Calculated properties

| crystal | space group | case | method | remark | result |
|---|---|---|---|---|---|
| Pt5Ag | P-62m, #189 | - | HSE06 | without LO-TO splitting | ω_max(Γ) 185 cm⁻¹ |
| CaGeSe2O8 | R-3m, #166 | on the lattice of CaGeS2O8 | r²SCAN | - | electron effective mass m* 0.45 m0 |
| BaRuO4 | I41/a, #88 | - | MS1 | not the ground state | net spin moment 0.33 μ_B/atom |
| LaAs2O4I | P4/mmm, #123 | - | r²SCAN | - | density 5.996 g/cm³; mean nearest-neighbor separation 2.294 Å; a-axis length 3.768 Å; lattice constant c 9.358 Å; average distance from the As site to its 4 nearest neighbors 2.068 Å |